Relaxed structures from a DFT study of interstitial H near the interface of HfO2 on Ge(001)

They can include metastable forms and reference structures, such as a clean host or a free molecule. Learned potentials proposed many of the starting structures, and made any amorphous part.

A periodic cell (Ge88H5Hf37O86, net moment 1 μB), relaxed in r2SCAN:
216
Lattice="11.3521 0 0 0 11.3521 0 -0.0988 -0.4446 27.7928" pbc="T T T"
Ge 0.316 2.404 0.468
Ge 8.134 5.489 0.528
Ge 5.85 7.922 0.492
Ge 11.112 8.703 0.458
Ge 2.624 0.024 0.617
Ge 5.093 3.192 0.617
Ge 3.27 4.946 0.608
Ge 8.812 11.209 0.699
Ge 9.816 6.977 1.675
Ge 7.071 9.748 1.709
Ge 4.189 1.348 1.918
Ge 1.438 4.052 1.924
Ge 4.171 6.855 1.898
Ge 6.908 4.049 2.014
Ge 1.295 9.857 1.974
Ge 10.078 1.357 2.072
Ge 11.282 5.569 3.148
Ge 2.772 8.377 3.249
Ge 8.477 8.378 3.233
Ge 5.658 11.199 3.18
Ge 8.477 2.714 3.337
Ge 2.766 2.647 3.429
Ge 5.617 5.569 3.42
Ge 0.012 11.227 3.504
Ge 1.349 6.948 4.646
Ge 7.063 1.234 4.679
Ge 9.9 4.195 4.691
Ge 7.066 7.016 4.738
Ge 4.229 9.813 4.658
Ge 9.864 9.773 4.737
Ge 4.196 4.117 4.772
Ge 1.413 1.285 4.89
Ge 5.665 2.692 6.108
Ge 2.774 5.571 6.108
Ge 8.494 5.604 6.138
Ge 5.636 8.429 6.128
Ge 11.316 8.363 6.106
Ge 8.476 11.221 6.123
Ge 11.304 2.762 6.157
Ge 2.867 11.204 6.194
Ge 9.876 1.316 7.542
Ge 7.067 4.147 7.518
Ge 4.188 6.999 7.526
Ge 1.39 9.773 7.535
Ge 7.081 9.831 7.542
Ge 4.29 1.307 7.581
Ge 1.399 4.171 7.55
Ge 9.921 6.99 7.579
Ge -0.031 -0.125 8.919
Ge 2.851 2.769 8.946
Ge 5.623 5.575 8.921
Ge 5.727 -0.101 8.97
Ge 8.495 2.772 8.959
Ge -0.003 5.57 8.966
Ge 2.784 8.387 8.988
Ge 8.504 8.445 8.972
Ge 1.384 1.339 10.273
Ge 7.046 7.011 10.315
Ge 4.258 9.845 10.304
Ge 7.109 1.361 10.387
Ge 4.227 4.212 10.422
Ge 9.943 4.171 10.378
Ge 1.335 7 10.43
Ge 9.898 9.885 10.431
Ge 2.859 -0.018 11.629
Ge 8.511 5.654 11.713
Ge 5.622 8.405 11.747
Ge 0.019 2.698 11.755
Ge 5.679 2.762 11.789
Ge 8.577 0.041 11.859
Ge 2.742 5.59 11.871
Ge 11.261 8.42 11.867
H 2.697 8.532 12.128
Ge 1.797 9.588 12.942
Ge 4.16 1.376 13.119
Ge 7.297 4.064 13.108
Ge 7.05 9.932 13.059
Ge 1.333 4.121 13.25
Ge 4.208 6.994 13.25
Ge 9.88 6.987 13.311
Ge 10.116 1.327 13.373
Ge 5.933 5.643 14.291
Ge 5.521 -0.119 14.422
Ge 10.848 5.102 14.489
Ge 8.226 8.395 14.509
Ge 2.728 2.635 14.642
Ge 9.165 3.287 14.563
O 6.812 7.242 14.689
Ge 3.269 8.753 14.76
Ge 0.589 0.151 14.906
O 4.366 10.13 15.287
H 6.308 0.585 15.541
O 1.706 1.466 15.664
O 3.901 3.314 15.692
H 11.292 5.39 15.91
O 5.928 5.26 16.029
O 8.079 8.871 16.232
O 8.71 3.064 16.26
O 3.066 5.846 16.291
O 2.575 8.58 16.331
O 11.134 10.795 16.259
O 8.519 5.999 16.658
Hf 6.644 7.171 16.837
O -0.023 7.944 17.052
O 5.062 8.214 17.107
Hf 7.527 4.226 17.422
Hf 4.078 4.526 17.366
O 8.094 0.588 17.528
O 4.364 0.691 17.465
O 5.807 3.116 17.525
Hf 1.85 6.943 17.452
Hf 4.132 9.921 17.628
O 2.159 10.675 17.655
O 2.366 3.34 17.897
O 0.291 5.654 17.891
Hf 2.419 1.289 17.978
Hf 0.33 9.748 17.989
Hf 6.265 1.241 18.111
Hf 8.161 9.91 18.116
Hf 9.865 6.764 18.179
O 6.174 10.393 18.22
O 5.816 5.74 18.341
O 7.67 7.789 18.513
Hf 9.738 1.593 18.605
O 9.953 10.893 18.648
O 0.497 1.342 18.666
O 2.855 5.655 18.824
O 10.46 3.544 18.931
O 8.292 5.301 18.938
O 1.883 8.351 18.925
O 8.016 2.754 18.963
O 9.976 8.63 19.046
Hf 1.002 4.21 19.148
O 4.06 9.913 19.639
Hf 6.788 6.515 19.918
O 5.812 0.988 20.011
O 2.847 1.094 19.951
O 4.238 3.711 19.995
O 0.609 10.312 20.037
O 10.222 6.142 20.093
O 7.91 10.243 20.157
Hf 9.118 4.157 20.436
O 6.003 8.228 20.541
O 10.037 1.446 20.654
Hf 2.448 9.142 20.745
Hf 9.84 9.951 20.714
O 1.205 2.918 20.758
Hf 3.403 5.423 20.816
Hf 5.865 10.292 20.751
Hf 0.889 0.913 20.907
O 1.294 5.409 20.879
Hf 4.427 2.067 21.047
O 7.869 5.546 21.314
O 3.342 7.381 21.281
O 5.369 5.804 21.441
O 10.472 4.359 21.924
Hf 10.89 6.621 21.927
O 9.416 8.353 21.857
O 8.087 3.124 21.979
O 0.788 8.297 21.969
O 4.14 9.582 22.078
O 1.919 10.836 22.091
O 10.721 10.957 22.285
O 5.318 0.364 22.379
Hf 5.104 7.787 22.397
O 3.114 1.78 22.544
Hf 0.983 3.935 22.531
O 8.066 0.339 22.564
O 3.022 4.455 22.574
Hf 9.421 1.704 22.704
O 5.309 3.155 22.672
Hf 6.765 4.545 22.701
O 6.682 9.297 22.731
O 0.285 1.927 23.049
Hf 3.542 -0.128 23.395
O 9.503 6.397 23.433
O 6.707 6.757 23.352
Hf 0.569 9.724 23.415
O 0.755 5.821 23.464
Hf 8.322 8.155 23.657
Hf 6.687 -0.196 23.93
Hf 3.721 3.257 24.045
O 2.422 9.66 24.233
O 4.531 7.471 24.313
O 9.486 3.354 24.419
O 10.306 8.918 24.412
O 1.634 3.624 24.576
O 7.251 4.649 24.632
O 9.608 0.907 24.677
O 4.882 10.452 24.749
O 2.851 1.354 24.932
O 7.992 9.868 24.903
O 6.955 1.526 25.014
Hf 0.859 1.658 25.04
O 4.686 4.736 24.976
O 0.371 -0.325 25.094
Hf 9.232 5.341 25.092
Hf 5.992 6.286 25.276
Hf 1.37 5.679 25.417
O 8.045 7.014 25.482
Hf 3.599 8.798 25.611
Hf 9.783 10.474 25.603
Hf 8.568 2.245 25.83
O 2.152 7.428 25.829
O 10.92 5.675 26.113
O 10.963 2.289 26.626
O 5.209 7.799 26.652
O 8.569 4.083 26.932
O 2.438 4.721 26.86
O 8.633 0.419 27.026
H 5.475 2.341 27.009
H 0.38 7.901 26.961
O 3.285 9.915 27.245
O 1.439 0.795 27.616
O 6.662 6.017 27.609
O 9.901 9.62 27.602

A periodic cell (Ge88H5Hf37O86, net moment 1 μB), relaxed in r2SCAN:
216
Lattice="11.3521 0 0 0 11.3521 0 -0.0988 -0.4446 27.7928" pbc="T T T"
Ge 11.061 8.725 0.446
Ge 0.295 2.415 0.466
Ge 8.106 5.485 0.527
Ge 5.825 7.912 0.508
Ge 2.612 0.056 0.59
Ge 5.078 3.186 0.629
Ge 3.261 4.944 0.633
Ge 8.757 11.237 0.688
Ge 9.791 6.977 1.673
Ge 7.048 9.741 1.722
Ge 4.175 1.343 1.928
Ge 1.423 4.045 1.937
Ge 4.159 6.838 1.928
Ge 1.277 9.862 1.943
Ge 6.895 4.036 2.023
Ge 10.057 1.345 2.069
Ge 11.259 5.561 3.156
Ge 8.461 8.365 3.245
Ge 5.63 11.183 3.199
Ge 2.742 8.368 3.252
Ge 2.749 2.63 3.445
Ge 8.46 2.698 3.352
Ge 5.603 5.543 3.447
Ge 11.334 11.199 3.504
Ge 7.048 1.208 4.703
Ge 9.889 4.173 4.703
Ge 1.33 6.926 4.665
Ge 7.06 6.993 4.748
Ge 4.202 9.791 4.67
Ge 4.184 4.086 4.804
Ge 9.846 9.741 4.771
Ge 1.392 1.251 4.888
Ge 5.642 2.646 6.149
Ge 2.753 5.535 6.138
Ge 11.304 8.325 6.147
Ge 5.623 8.402 6.126
Ge 11.293 2.727 6.163
Ge 8.481 5.574 6.153
Ge 2.828 11.165 6.212
Ge 8.443 11.182 6.167
Ge 7.062 4.114 7.539
Ge 4.184 6.982 7.527
Ge 4.25 1.246 7.614
Ge 9.887 1.27 7.555
Ge 1.39 4.105 7.584
Ge 9.903 6.939 7.617
Ge 1.373 9.733 7.589
Ge 7.029 9.785 7.592
Ge 5.606 5.554 8.921
Ge 2.799 2.661 9.009
Ge 8.505 2.722 8.955
Ge -0.015 5.492 8.999
Ge 2.825 8.367 9.023
Ge 8.48 8.401 9.003
Ge 5.619 11.159 9.038
Ge 11.312 11.193 8.977
Ge 7.09 1.285 10.316
Ge 1.451 1.15 10.422
Ge 9.96 4.064 10.43
Ge 4.22 4.158 10.39
Ge 1.378 6.933 10.397
Ge 7.025 6.963 10.352
Ge 4.146 9.828 10.514
Ge 9.882 9.819 10.463
Ge 5.712 2.719 11.697
Ge 8.513 5.583 11.71
Ge 0.018 2.526 11.821
Ge 11.29 8.295 11.812
Ge 5.654 8.396 11.823
Ge 8.472 -0.018 11.852
Ge 2.696 5.462 11.861
Ge 2.602 11.025 12.058
H 0.886 9.219 12.633
Ge 4.189 1.343 12.951
Ge 7.346 3.922 13.052
Ge 4.298 6.805 13.155
Ge 7.051 9.864 13.22
Ge 1.317 3.995 13.283
Ge 9.855 6.94 13.267
Ge 10.037 1.142 13.44
Ge 6.1 5.543 14.228
Ge 5.478 -0.024 14.445
Ge 9.169 3.172 14.549
Ge 10.819 5.038 14.453
O 6.993 7.085 14.507
Ge 8.908 8.883 14.486
Ge 2.923 2.636 14.59
Ge 10.743 10.526 15.008
O 4.124 10.467 15.326
Ge 2.095 10.852 15.254
H 6.255 0.774 15.544
Ge 3.825 7.477 15.45
O 3.962 3.525 15.65
O 2.137 1.369 15.679
H 11.272 5.341 15.868
O 6.062 5.224 16.035
O 8.258 8.798 16.198
O 8.667 3.023 16.265
O 3.241 6.021 16.34
O 2.666 8.503 16.316
Hf 6.981 7.157 16.54
O 5.133 8.103 16.544
O 8.63 5.935 16.644
O 10.366 10.698 16.795
O 0.009 7.973 17.058
O 2.009 10.679 17.206
Hf 7.544 4.185 17.426
Hf 4.189 4.442 17.446
Hf 4.243 9.913 17.392
O 4.307 0.652 17.53
O 5.81 3.047 17.539
Hf 1.752 6.998 17.546
O 8.181 0.588 17.662
O 6.208 10.323 17.703
Hf 2.389 1.276 17.946
O 2.395 3.293 17.853
O 0.273 5.66 17.934
Hf 6.254 1.14 18.009
Hf 8.322 9.908 18.043
Hf 9.858 6.755 18.194
Hf 0.177 9.736 18.224
O 5.748 5.672 18.369
O 7.615 7.798 18.413
O 0.474 1.359 18.654
Hf 9.733 1.613 18.687
O 2.814 5.606 18.783
O 10.466 3.593 18.914
O 8.313 5.322 18.916
O 9.873 8.688 18.898
O 8.027 2.794 19.014
O 1.74 8.286 19.015
Hf 1.021 4.172 19.134
O 9.899 10.991 19.313
O 4.037 9.827 19.444
Hf 6.766 6.525 19.825
O 5.738 0.907 19.894
O 2.881 1.137 19.923
O 4.25 3.727 19.893
O 1.058 10.472 19.883
O 7.568 10.197 19.974
O 10.186 6.242 20.135
Hf 9.123 4.163 20.453
O 5.922 8.198 20.503
Hf 5.675 10.266 20.704
O 10.051 1.791 20.761
O 1.243 2.929 20.769
Hf 3.397 5.436 20.78
Hf 2.453 9.176 20.754
Hf 0.879 0.917 20.88
O 1.274 5.421 20.853
Hf 4.437 2.085 20.973
Hf 9.197 10.305 21.154
O 7.826 5.552 21.27
O 3.336 7.369 21.276
O 5.347 5.805 21.45
Hf 10.918 6.685 21.94
O 9.377 8.477 21.919
O 8.068 3.163 22.036
O 10.469 4.384 21.96
O 0.824 8.355 21.979
O 4.122 9.591 22.036
O 1.95 10.895 22.113
O 10.824 -0.271 22.163
O 5.347 0.375 22.32
O 8.222 0.249 22.393
Hf 5.105 7.753 22.374
O 3.158 1.803 22.514
Hf 1.003 3.975 22.535
O 3.041 4.46 22.521
O 5.322 3.176 22.604
Hf 6.744 4.593 22.693
O 6.713 9.312 22.669
Hf 9.506 1.901 22.776
O 0.279 2.03 23.169
Hf 3.561 -0.074 23.396
O 9.525 6.437 23.443
O 6.709 6.774 23.358
Hf 0.578 9.815 23.385
O 0.791 5.855 23.453
Hf 8.308 8.146 23.699
Hf 6.695 -0.203 23.869
Hf 3.769 3.274 23.999
O 4.542 7.507 24.303
O 2.418 9.742 24.254
O 9.464 3.359 24.431
O 10.317 9.001 24.395
O 9.438 0.896 24.621
O 1.715 3.667 24.576
O 7.256 4.669 24.634
O 4.95 10.47 24.686
O 2.954 1.389 24.925
O 6.879 1.566 24.883
O 4.705 4.77 24.92
O 7.97 9.877 24.889
O 0.323 -0.208 25.044
Hf 0.967 1.717 25.134
Hf 9.233 5.351 25.106
Hf 5.988 6.303 25.298
Hf 1.398 5.698 25.424
O 8.056 7.022 25.5
Hf 3.591 8.811 25.61
Hf 9.763 10.524 25.599
Hf 8.455 2.254 25.808
O 2.156 7.463 25.817
O 10.936 5.661 26.09
O 10.96 2.311 26.608
O 5.182 7.804 26.66
O 8.543 4.085 26.914
O 2.455 4.77 26.873
H 0.268 7.92 26.92
O 8.559 0.464 27.004
H 5.452 2.347 27.011
O 3.288 9.977 27.196
O 1.457 0.854 27.545
O 6.631 6.01 27.583
O 9.861 9.667 27.576

A periodic cell (Ge88H5Hf37O86, charge +1), relaxed in HSE06:
216
Lattice="11.3521 0 0 0 11.3521 0 -0.0988 -0.4446 27.7928" pbc="T T T"
Ge 0.299 2.406 0.477
Ge 8.11 5.493 0.527
Ge 5.83 7.916 0.515
Ge 11.062 8.722 0.462
Ge 2.612 0.057 0.597
Ge 5.073 3.195 0.639
Ge 3.261 4.955 0.637
Ge 8.769 11.222 0.691
Ge 9.79 6.976 1.686
Ge 7.052 9.742 1.73
Ge 4.175 1.347 1.932
Ge 1.424 4.046 1.936
Ge 4.169 6.84 1.938
Ge 6.899 4.043 2.025
Ge 1.28 9.864 1.954
Ge 10.062 1.338 2.076
Ge 11.262 5.561 3.157
Ge 5.634 11.189 3.198
Ge 8.466 2.701 3.348
Ge 2.749 8.37 3.254
Ge 8.46 8.365 3.253
Ge 2.751 2.636 3.444
Ge 5.613 5.546 3.452
Ge -0.009 11.202 3.516
Ge 7.054 1.212 4.696
Ge 9.895 4.174 4.702
Ge 1.335 6.927 4.66
Ge 4.207 9.796 4.67
Ge 4.19 4.088 4.801
Ge 7.066 6.995 4.759
Ge 9.848 9.742 4.769
Ge 1.402 1.257 4.896
Ge 5.65 2.649 6.141
Ge 2.759 5.54 6.13
Ge 11.307 8.327 6.138
Ge 5.627 8.41 6.127
Ge 11.297 2.733 6.162
Ge 8.49 5.574 6.157
Ge 2.842 11.169 6.217
Ge 8.446 11.185 6.159
Ge 9.887 1.272 7.544
Ge 7.067 4.111 7.534
Ge 4.183 6.989 7.518
Ge 4.271 1.251 7.614
Ge 1.402 4.109 7.576
Ge 9.915 6.944 7.616
Ge 1.368 9.738 7.578
Ge 7.035 9.792 7.59
Ge 8.505 2.713 8.949
Ge 5.609 5.559 8.903
Ge 2.813 2.667 8.996
Ge 0.001 5.5 8.992
Ge 2.815 8.371 9.01
Ge 8.491 8.41 8.994
Ge 5.641 11.168 9.047
Ge 11.312 11.201 8.968
Ge 7.028 6.969 10.328
Ge 1.456 1.164 10.397
Ge 7.118 1.279 10.35
Ge 9.974 4.056 10.397
Ge 4.236 4.163 10.375
Ge 1.39 6.933 10.405
Ge 9.88 9.83 10.463
Ge 4.122 9.853 10.482
Ge 5.729 2.739 11.695
Ge 8.528 5.576 11.661
Ge 0.021 2.533 11.798
Ge -0.039 8.332 11.803
Ge 5.628 8.409 11.767
Ge 8.54 0.011 11.902
Ge 2.723 5.461 11.858
Ge 2.571 11.033 12.039
H 0.914 9.223 12.651
Ge 4.138 1.394 12.906
Ge 7.394 3.923 13.041
Ge 4.314 6.824 13.151
Ge 9.917 6.904 13.198
Ge 6.967 9.935 13.155
Ge 1.322 4.003 13.264
Ge 10.185 1.094 13.476
Ge 6.112 5.525 14.221
Ge 5.353 -0.009 14.404
Ge 10.824 5.019 14.439
Ge 8.353 8.384 14.412
Ge 9.215 3.123 14.52
Ge 2.906 2.659 14.59
O 6.994 7.111 14.608
Ge 10.795 10.267 14.96
O 3.941 10.514 15.285
Ge 3.79 7.51 15.436
Ge 2.054 10.907 15.351
H 6.149 0.701 15.538
O 2.155 1.389 15.696
O 3.934 3.555 15.651
H 11.261 5.373 15.848
O 6.062 5.221 16.006
O 8.696 3.019 16.235
O 8.185 8.741 16.193
O 2.625 8.504 16.312
O 3.272 6.054 16.355
O 5.115 8.189 16.469
O 8.58 5.949 16.671
Hf 6.854 7.103 16.73
O 10.516 10.656 16.709
O 0.011 7.938 17.073
O 2.05 10.701 17.25
Hf 7.582 4.155 17.403
Hf 4.188 4.448 17.443
Hf 4.238 9.957 17.411
O 4.333 0.678 17.534
O 5.824 3.073 17.537
O 8.212 0.56 17.632
Hf 1.755 6.987 17.557
O 6.208 10.346 17.709
O 2.408 3.303 17.868
O 0.277 5.638 17.927
Hf 6.295 1.157 18.034
Hf 2.412 1.299 17.988
Hf 8.301 9.89 18.039
Hf 9.862 6.729 18.187
Hf 0.176 9.708 18.233
O 5.76 5.8 18.295
O 7.589 7.799 18.477
O 0.489 1.391 18.664
Hf 9.75 1.599 18.69
O 2.817 5.6 18.787
O 10.443 3.589 18.92
O 8.274 5.291 18.935
O 9.852 8.669 18.85
O 8.016 2.746 18.975
O 1.733 8.285 19.018
Hf 1.007 4.158 19.142
O 9.916 10.961 19.273
O 4.05 9.815 19.435
O 5.745 0.911 19.902
O 2.896 1.146 19.942
O 4.282 3.745 19.898
Hf 6.756 6.513 19.884
O 1.067 10.481 19.879
O 7.578 10.215 19.964
O 10.176 6.234 20.131
Hf 9.115 4.154 20.466
O 5.938 8.2 20.533
Hf 5.689 10.269 20.725
O 10.036 1.762 20.758
O 1.238 2.924 20.777
O 1.27 5.412 20.848
Hf 3.388 5.437 20.787
Hf 2.45 9.176 20.757
Hf 0.888 0.912 20.894
Hf 4.456 2.098 20.992
Hf 9.208 10.328 21.154
O 7.833 5.545 21.297
O 3.34 7.369 21.284
O 5.35 5.811 21.442
Hf 10.919 6.682 21.939
O 9.372 8.504 21.912
O 8.066 3.161 22.037
O 10.467 4.382 21.954
O 0.824 8.357 21.976
O 4.12 9.598 22.026
O 1.954 10.892 22.116
O 10.836 -0.271 22.159
O 5.351 0.378 22.323
O 8.23 0.251 22.402
Hf 5.095 7.765 22.391
O 3.17 1.806 22.52
Hf 1.002 3.975 22.541
O 3.037 4.45 22.514
O 5.326 3.176 22.609
Hf 6.74 4.594 22.715
O 6.703 9.331 22.67
Hf 9.505 1.904 22.792
O 0.276 2.036 23.174
Hf 3.564 -0.071 23.403
O 0.788 5.85 23.447
O 9.532 6.454 23.44
O 6.704 6.786 23.355
Hf 0.585 9.815 23.392
Hf 8.314 8.154 23.696
Hf 6.7 -0.196 23.883
Hf 3.766 3.278 24.004
O 4.552 7.524 24.318
O 2.426 9.748 24.255
O 9.459 3.36 24.436
O 10.319 9.011 24.389
O 9.452 0.9 24.629
O 1.717 3.67 24.577
O 7.266 4.69 24.638
O 4.951 10.486 24.688
O 2.951 1.398 24.922
O 6.904 1.566 24.901
O 4.726 4.781 24.881
O 7.977 9.882 24.884
O 0.326 -0.208 25.043
Hf 0.964 1.716 25.14
Hf 9.236 5.358 25.106
Hf 5.997 6.317 25.304
Hf 1.402 5.707 25.429
O 8.058 7.032 25.486
Hf 3.587 8.816 25.625
Hf 9.766 10.523 25.604
Hf 8.478 2.249 25.829
O 2.148 7.476 25.802
O 10.94 5.665 26.082
O 10.965 2.302 26.621
O 5.177 7.803 26.673
O 8.55 4.098 26.913
O 2.474 4.802 26.873
H 0.28 7.899 26.946
O 8.571 0.449 27.01
H 5.442 2.355 27.02
O 3.285 9.979 27.206
O 1.455 0.848 27.56
O 6.65 6.032 27.589
O 9.866 9.655 27.58

A periodic cell (Ge88H5Hf37O86, net moment 1 μB), relaxed in HSE06:
216
Lattice="11.3521 0 0 0 11.3521 0 -0.0988 -0.4446 27.7928" pbc="T T T"
Ge 0.336 2.378 0.483
Ge 8.141 5.485 0.534
Ge 5.856 7.917 0.497
Ge 11.126 8.691 0.453
Ge 2.64 -0.003 0.637
Ge 5.097 3.189 0.625
Ge 3.275 4.945 0.618
Ge 8.83 11.188 0.701
Ge 9.84 6.962 1.672
Ge 7.087 9.735 1.718
Ge 4.208 1.334 1.922
Ge 1.455 4.03 1.933
Ge 4.194 6.838 1.917
Ge 6.92 4.038 2.022
Ge 1.308 9.826 1.987
Ge 10.091 1.337 2.084
Ge 11.3 5.553 3.15
Ge 8.508 8.365 3.226
Ge 5.68 11.192 3.187
Ge 8.491 2.702 3.344
Ge 2.794 8.358 3.266
Ge 2.788 2.628 3.434
Ge 5.64 5.555 3.437
Ge 0.025 11.201 3.512
Ge 7.08 1.223 4.692
Ge 9.923 4.18 4.696
Ge 1.368 6.927 4.654
Ge 7.116 7.003 4.73
Ge 4.26 9.799 4.666
Ge 4.216 4.094 4.78
Ge 9.87 9.76 4.754
Ge 1.436 1.252 4.885
Ge 5.684 2.676 6.124
Ge 11.324 2.725 6.14
Ge 2.794 5.549 6.112
Ge -0.017 8.348 6.109
Ge 5.705 8.426 6.112
Ge 8.524 5.595 6.15
Ge 2.894 11.188 6.202
Ge 8.484 11.214 6.151
Ge 1.415 4.123 7.532
Ge 7.095 4.136 7.524
Ge 4.263 6.981 7.469
Ge 1.404 9.762 7.537
Ge 4.305 1.291 7.601
Ge 9.898 1.307 7.557
Ge 9.941 6.996 7.597
Ge 7.097 9.83 7.591
Ge -0.005 -0.131 8.939
Ge 0 5.509 8.927
Ge 5.655 5.568 8.916
Ge 2.879 8.374 8.899
Ge 5.716 -0.106 9.026
Ge 2.868 2.754 8.963
Ge 8.512 2.768 8.974
Ge 8.549 8.46 9.023
Ge 1.592 6.792 10.214
Ge 1.408 1.319 10.299
Ge 7.063 7.018 10.315
Ge 4.237 9.804 10.347
Ge 7.12 1.369 10.418
Ge 4.278 4.182 10.416
Ge 9.959 4.165 10.405
Ge 9.918 9.943 10.499
H 0.727 7.803 11.242
Ge 2.826 -0.075 11.689
Ge 8.549 5.705 11.719
Ge 0.03 2.688 11.771
Ge 5.705 2.766 11.801
Ge 5.639 8.394 11.756
Ge 8.588 0.085 11.897
Ge 2.813 5.527 11.851
Ge 11.136 8.792 12.276
Ge 4.157 1.378 13.117
Ge 7.268 4.155 13.101
Ge 7.049 9.956 13.055
Ge 1.323 4.147 13.236
Ge 4.17 7.027 13.236
Ge 10.085 1.399 13.428
Ge 9.841 7.04 13.397
Ge 1.534 10.09 13.389
Ge 5.879 5.7 14.301
Ge 5.507 -0.125 14.427
Ge 9.099 3.355 14.549
Ge 10.833 5.122 14.495
Ge 8.162 8.408 14.536
Ge 2.691 2.642 14.622
O 6.719 7.298 14.72
Ge 3.189 8.811 14.658
Ge 0.419 0.279 14.93
O 4.396 10.064 15.256
H 6.305 0.561 15.547
O 1.62 1.508 15.614
O 3.845 3.274 15.711
H -0.051 5.361 15.919
O 5.868 5.282 16.022
O 8.644 3.108 16.233
O 2.569 8.546 16.246
O 8.036 8.888 16.246
O 3.024 5.813 16.277
O 11.041 10.869 16.292
O 8.473 6.022 16.666
Hf 6.604 7.181 16.861
O -0.022 7.974 17.049
O 4.995 8.16 17.214
O 4.327 0.678 17.448
Hf 7.495 4.243 17.45
Hf 4.044 4.513 17.353
Hf 1.852 6.965 17.423
O 5.785 3.113 17.523
O 8.074 0.608 17.555
Hf 4.093 9.893 17.62
O 2.129 10.682 17.593
O 2.332 3.333 17.912
O 0.288 5.682 17.874
Hf 2.399 1.288 17.982
Hf 0.304 9.781 17.979
Hf 6.219 1.227 18.088
Hf 8.134 9.925 18.122
Hf 9.856 6.771 18.174
O 6.15 10.395 18.173
O 5.849 5.713 18.347
O 7.647 7.805 18.521
Hf 9.718 1.604 18.622
O 0.478 1.301 18.686
O 9.917 10.905 18.697
O 2.847 5.658 18.813
O 10.467 3.549 18.912
O 8.313 5.328 18.943
O 1.925 8.387 18.881
O 8.019 2.794 18.969
O 9.955 8.638 19.025
Hf 0.991 4.249 19.15
O 4.052 9.935 19.634
O 2.829 1.1 19.941
Hf 6.794 6.527 19.925
O 5.787 0.985 19.992
O 4.223 3.714 19.995
O 0.602 10.293 20.027
O 10.246 6.148 20.087
O 7.884 10.237 20.162
Hf 9.131 4.17 20.432
O 5.995 8.234 20.555
O 10.022 1.512 20.664
O 1.19 2.926 20.748
Hf 2.445 9.146 20.73
Hf 9.824 9.933 20.706
Hf 3.406 5.43 20.808
Hf 5.846 10.298 20.758
Hf 0.864 0.92 20.882
O 1.305 5.416 20.884
Hf 4.42 2.074 21.044
O 7.87 5.552 21.31
O 3.341 7.389 21.277
O 5.369 5.813 21.434
O 10.479 4.387 21.926
Hf 10.888 6.623 21.937
O 9.408 8.343 21.855
O 8.096 3.15 21.985
O 0.783 8.308 21.965
O 4.131 9.589 22.069
O 1.91 10.846 22.077
O 10.712 10.974 22.248
O 5.313 0.366 22.376
Hf 5.097 7.794 22.397
O 3.119 1.786 22.542
Hf 0.99 3.945 22.522
O 8.054 0.363 22.581
O 3.026 4.455 22.564
Hf 9.413 1.722 22.711
O 5.311 3.161 22.66
Hf 6.763 4.558 22.695
O 6.672 9.304 22.744
O 0.273 1.949 23.054
O 6.698 6.762 23.346
Hf 3.536 -0.125 23.387
O 9.504 6.408 23.446
Hf 0.568 9.746 23.395
O 0.758 5.823 23.464
Hf 8.32 8.156 23.662
Hf 6.684 -0.196 23.936
Hf 3.725 3.263 24.034
O 2.415 9.672 24.229
O 4.539 7.486 24.321
O 9.471 3.351 24.436
O 10.304 8.942 24.393
O 1.644 3.634 24.572
O 7.247 4.665 24.625
O 9.603 0.911 24.685
O 4.869 10.463 24.745
O 2.846 1.367 24.922
O 7.994 9.872 24.905
O 6.952 1.518 25.044
Hf 0.859 1.672 25.03
O 4.688 4.74 24.962
O 0.365 -0.31 25.076
Hf 9.224 5.339 25.095
Hf 5.99 6.291 25.272
Hf 1.37 5.685 25.419
O 8.035 7.019 25.475
Hf 3.594 8.804 25.609
Hf 9.785 10.479 25.6
Hf 8.565 2.233 25.844
O 2.145 7.439 25.811
O 10.917 5.678 26.104
O 10.994 2.275 26.645
O 5.197 7.783 26.666
O 8.566 4.084 26.936
O 2.44 4.761 26.881
O 8.645 0.405 27.038
H 5.481 2.337 27.018
H 0.403 7.894 26.959
O 3.293 9.898 27.259
O 6.684 6.029 27.629
O 9.913 9.605 27.603
O 1.447 0.758 27.659
